Task: estimate the RPBE result for half-Heusler MgCuSn (remark: +1.11 eV on another face).
Answer: RPBE adsorption energy of H relative to that of S 1.59 eV

Task: estimate the RPBE result for tetragonal DyPd5Ge (No. 123) (remark: +0.87 eV on another face).
Answer: RPBE adsorption energy of H relative to that of S 1.12 eV